Simulation summary

Q: What does the Boltzmann equation for a metal (r2SCAN, scaled by Ziman's formula, with PBEsol's spin-orbit correction) give for CePd5Ag2 [I4/mmm]?
A: The phonon-limited resistivity at 77 K from the Ziman formula (r2SCAN, including any spin-orbit correction) is 4.45 μΩ cm.

Task: estimate the r2SCAN+rVV10 result for PaSb₂ (protactinium diantimonide) [P4/nmm, #129].
Answer: incompressibility 84 GPa

Task: estimate the AMSET without the carriers' screening of phonons (r2SCAN's bands fitted to HSE06's, with spin-orbit coupling) result for AgGaSeS [Cc].
Answer: fraction of hole scattering due to polar phonons in the pure crystal at 600 K 92 %, AMSET p-type PF_best/PF_worst at 600 K and the optimal doping for the best axis 1.9, doping-optimised p-type AMSET power factor along the most favourable axis at 600 K 9.5 μW/(cm K²), electrical conductivity σ computed with AMSET for 10¹⁹ cm⁻³ hole doping at 600 K 14 S/cm and μh (p = 10¹⁹ cm⁻³, 600 K, AMSET) 9 cm²/(V s)

Task: estimate the r2SCAN+rVV10, for the best-conducting or the mean polarisation result for BaY₂O₂ (barium yttrium oxide) [I4/mmm, #139] (remark: above a zero of ε1 at 0.40 eV that is too damped to count).
Answer: Epl of the lowest plasmon mode (best-conducting or average polarization) 11.51 eV

Task: estimate the r2SCAN, for the best-conducting or the mean polarisation result for Co₄Ga₃Ge (cobalt gallium germanide) [Im-3m, #229] (remark: above a zero of ε1 at 1.37 eV that is too damped to count).
Answer: Epl of the lowest plasmon mode (best-conducting or average polarization) 19.86 eV

Q: What does HSE06 hybrid DFT give for phenacite-type lithium orthomolybdate?
A: The calculated band gap is 6.0 eV.

Task: estimate the r2SCAN+DMFT at 600 K with a fixed double counting, paramagnetic, with an assumed rate for phonons result for Nd₅CoTe₂ (neodymium cobalt telluride) [I4/mcm, #140] (double counting: fixed, bands: r2scan, kelvin: 600) (remark: with mostly assumed scattering).
Answer: DMFT resistivity at 600 K 152 μΩ cm and DMFT Seebeck coefficient at 600 K -20.6 uV/K

Task: estimate the PBE0 result for ZrSnF₆ (zirconium tin fluoride) [P2/c, #13].
Answer: calculated minimum direct energy gap 5.70 eV, calculated SOC-corrected band gap 5.67 eV, calculated density 4.46 g cm⁻³ and energy above the convex hull of competing phases -5 meV/atom
In the lab, ZrSnF6 (phase not stated) shows a density of 4.21 g/cm³ (298 K).